Simulation summary

At the DFT (r2SCAN) level, Y5SnS4 in I4/m, No. 87 shows a lattice constant a of 8.988 Å, a length of lattice vector c of 5.702 Å, a density of 4.985 g/cm^3, an average nearest-neighbor distance of 2.785 Å and a shortest interatomic distance d_min of 2.768 Å.

According to DFT-PBEsol, a (110)-cut slab of YAg2In (~10 Å thick) has a lattice constant a of 4.865 Å, a b-axis length of 6.880 Å, an average nearest-neighbor distance of 2.946 Å and a vertical distance between the top and bottom atoms of 7.413 Å.

At the hybrid DFT (HSE06) level, MgPbS2 in C2/m shows a lattice constant a of 17.40 Å, a b-axis length of 3.881 Å, a length of lattice vector c of 8.012 Å, a density of 5.570 g/cm^3, an average nearest-neighbor distance of 2.675 Å and a conventional-cell β of 102.2 °.

According to DFT (r2SCAN), In3Ga5As7Sb in Pm, No. 6 has a lattice constant a of 7.222 Å, a b-axis length of 4.161 Å, a length of lattice vector c of 13.87 Å, a density of 5.416 g/cm^3, an average nearest-neighbor distance of 2.511 Å and a conventional-cell β of 99.95 °.